DFT results

Calculations on a neutral Si vacancy (4-fold site) in Y2Pt4GeSi3 (space group P-4m2) (30-atom cell) with DFT-r2SCAN yield a mean radial displacement of the defect's first coordination shell (positive outward) of 0.066 Å and a maximum displacement of a host atom from its unrelaxed position of 0.103 Å.
Calculations on a neutral O vacancy (4-fold site) in YWO4 (space group Cmmm) (24-atom cell) with DFT-r2SCAN yield a mean radial displacement of the defect's first coordination shell (positive outward) of -0.207 Å and a maximum displacement of a host atom from its unrelaxed position of 0.566 Å.
With DFT-PBEsol, we obtain for neutral Zn on the Na site in NaZnSb (space group No. 129) (biaxially strained by -1.5% in the (001) plane, cell of 24 atoms) a mean radial displacement of the defect's first coordination shell (positive outward) of -0.044 Å and a maximum displacement of a host atom from its unrelaxed position of 0.089 Å.
Calculations on a neutral Fe vacancy defect (site 1 of 5) in Fe$_{4}$Ni$_{3}$ (space group No. 2) (periodic cell with 28 atoms) with DFT-r2SCAN yield a mean radial displacement of the defect's first coordination shell (positive outward) of -0.042 Å and a maximum displacement of a host atom from its unrelaxed position of 0.123 Å.
Calculations on a neutral Al-on-Ni antisite (site 2 of 3) in Rh2Ni5Al7 (space group P2/m) (28-atom cell) with DFT-r2SCAN yield a mean radial displacement of the defect's first coordination shell (positive outward) of 0.098 Å and a maximum displacement of a host atom from its unrelaxed position of 0.102 Å.
Calculations on neutral Te on the Ge site (site 4 of 4) in ordered Sn$_{0.2}$Ge$_{0.8}$Se$_{0.6}$Te$_{0.4}$ (space group No. 8) (periodic cell with 30 atoms) with DFT-PBEsol yield a mean radial displacement of the defect's first coordination shell (positive outward) of 0.243 Å and a maximum displacement of a host atom from its unrelaxed position of 0.321 Å.
Calculations on a neutral Zn vacancy defect (4-fold site) in ordered Mg$_{0.5}$Zn$_{1.5}$SiO$_{4}$ (space group No. 44) (periodic cell with 28 atoms) with DFT-r2SCAN yield a mean radial displacement of the defect's first coordination shell (positive outward) of 0.069 Å and a maximum displacement of a host atom from its unrelaxed position of 0.077 Å.
Calculations on a neutral Pd vacancy defect in Pd$_{3}$TlH (space group No. 221) (periodic cell with 40 atoms) with DFT-r2SCAN yield a mean radial displacement of the defect's first coordination shell (positive outward) of 0.105 Å and a maximum displacement of a host atom from its unrelaxed position of 0.105 Å.
With DFT-r2SCAN, we obtain for a neutral Bi vacancy defect in Ga$_{2}$SbBi (space group No. 115) (periodic cell with 32 atoms) a mean radial displacement of the defect's first coordination shell (positive outward) of -0.581 Å and a maximum displacement of a host atom from its unrelaxed position of 0.817 Å.
Calculations on a neutral Pt vacancy defect (site 3 of 5) in Mg$_{3}$Pt$_{12}$Ge (space group No. 123) (periodic cell with 32 atoms) with DFT-PBEsol yield a mean radial displacement of the defect's first coordination shell (positive outward) of -0.017 Å and a maximum displacement of a host atom from its unrelaxed position of 0.327 Å.
Calculations on a neutral Sn vacancy defect (4-fold site) in Ba$_{2}$Pd$_{4}$AuSn$_{3}$ (space group No. 115) (periodic cell with 40 atoms) with DFT-r2SCAN yield a mean radial displacement of the defect's first coordination shell (positive outward) of 0.210 Å and a maximum displacement of a host atom from its unrelaxed position of 0.214 Å.
With DFT-r2SCAN, we obtain for a neutral Ni vacancy defect (11-fold site) in ScNi$_{6}$P$_{4}$ (space group No. 187) (periodic cell with 33 atoms) a mean radial displacement of the defect's first coordination shell (positive outward) of -0.018 Å and a maximum displacement of a host atom from its unrelaxed position of 0.114 Å.
Calculations on neutral Hf on the Zr site in ordered Hf$_{0.25}$Zr$_{0.75}$Se$_{2}$ (space group No. 166) (periodic cell with 24 atoms) with r2SCAN+D3(BJ) yield a mean radial displacement of the defect's first coordination shell (positive outward) of -0.018 Å and a maximum displacement of a host atom from its unrelaxed position of 0.019 Å.
Calculations on neutral Ge on the Ga site in Ca$_{5}$GaGe$_{2}$ (space group No. 140) (periodic cell with 32 atoms) with DFT-r2SCAN yield a mean radial displacement of the defect's first coordination shell (positive outward) of -0.036 Å and a maximum displacement of a host atom from its unrelaxed position of 0.046 Å.
Calculations on neutral Ga on the W site in InGaWO$_{6}$ (space group No. 113) (periodic cell with 36 atoms) with DFT-r2SCAN yield a mean radial displacement of the defect's first coordination shell (positive outward) of 0.046 Å and a maximum displacement of a host atom from its unrelaxed position of 0.113 Å.
Calculations on neutral Al on the Sc site in Lu$_{2}$ScAlO$_{6}$ (space group No. 12) (periodic cell with 40 atoms) with DFT-r2SCAN yield a mean radial displacement of the defect's first coordination shell (positive outward) of -0.131 Å and a maximum displacement of a host atom from its unrelaxed position of 0.167 Å.